Simulation summary

At the MACE-MPA-0 (machine-learned potential) level, tetragonal Lu2Si3N4O3(100) in P-42_1m, No. 113 (slab thickness = 3.8 Å) shows a surface energy per unit area of 1.72 J/m2.

At the PBEsol level, trigonal nickel(II) metaphosphate(11-20) in P-31m, No. 162 (slab thickness = 6.7 Å) (remark: not the ground state) shows a surface energy per unit area of 1.36 J/m2.

According to PBEsol, trigonal GaAlNP(11-20) in P3m1, No. 156 (slab thickness = 5.3 Å) has a surface energy per unit area of 0.73 J/m2.

According to r2SCAN, monoclinic NiFe(100) in C2, No. 5 (slab thickness = 4.0 Å) (remark: doubtful: it includes the strain energy of another functional's geometry) has a surface energy per unit area of 2.14 J/m2.

At the PBEsol level, trigonal InGaSb2(11-20) in P3m1, No. 156 (slab thickness = 6.7 Å) shows a surface energy per unit area of 0.44 J/m2.

According to PBE, the (010) surface of PtNiGe2 in Pmc21 (11.9 Å film) (remark: doubtful: it includes the strain energy of another functional's geometry) has a surface energy per unit area of 1.65 J/m2.

At the vdW-DF2 level, trigonal Co2Ni(0001) in P-3m1, No. 164 (slab thickness = 12.0 Å) (remark: doubtful: it includes the strain energy of another functional's geometry) shows a surface energy per unit area of 1.91 J/m2.

According to RPBE, zinc-blende boron nitride(110) (slab thickness = 9.0 Å) (remark: doubtful: it includes the strain energy of another functional's geometry) has a surface energy per unit area of 2.49 J/m2.